First-principles data

LDA predicts that CsIrO6Rb2 in Fm-3m has a formation energy of -1.20 eV/atom.
HSE06 gives Na2Pt3Se4 in Fmmm a formation energy of -0.70 eV/atom.
LAK gives In2O6SnZn in R-3 (remark: doubtful: it includes the strain energy of another functional's geometry) a formation energy of -1.86 eV/atom.
HSE06 predicts that CrTa2 in P4/nmm has a formation energy of 0.42 eV/atom.